Computed values

With HSE06 hybrid DFT, we obtain for Ru2O2IBr3 [P1, triclinic] a calculated electronic band gap of 0.00 eV.
With MACE-MPA-0 (machine-learned potential), we obtain for YNi3Cu2 [P6/mmm, hexagonal] (+0.75% (0001) biaxial strain) a cell volume per atom of 14.4 A^3/atom.
Calculations on CaAg2SiSe2S2 [C2, monoclinic] with HSE06 hybrid DFT yield a maximum phonon frequency at Γ (simulation cell) of 516.0 cm^-1 and a mixing energy relative to CaAg2SiSe4 and CaAg2SiS4 in the I222 structure of 4.313 meV/atom.
With DFT (PBEsol), we obtain for NaGaGeSe2S2 [C2] an average electron effective mass of 0.36 m_e.
Calculations on NaIrF6 [R-3m, rhombohedral] with HSE06 hybrid DFT yield a calculated electronic band gap of 1.81 eV.
With PET-MAD-S 1.6 (machine-learned potential), we obtain for Ba2Cu3S5 [Cmmm, orthorhombic] (+3% (001) biaxial strain) a frequency of the lowest Γ-point optical mode (negative values denote imaginary frequencies) of 38.98 cm^-1.
Calculations on Re3Si4 [I4/mmm] with PET-OMat-S (machine-learned potential) yield a frequency of the lowest Γ-point optical mode (negative values denote imaginary frequencies) of 53.41 cm^-1.
With DFT-LDA, we obtain for chalcopyrite magnesium germanium phosphide a formation energy per atom of -0.31 eV per atom.